Calculated properties

La2SBr2 (space group R-3m); r2SCAN, with a whole hole; S K-edge XANES first-peak cross section (full core hole): 0.159 Mb; full-core-hole first-peak position in S 1s XAS: 2473.26 eV; first inflection point of the S K-edge with a full core hole: 2471.5 eV; position of the most intense feature in the sulfur K-edge spectrum calculated with a full 1s hole: 2475.2 eV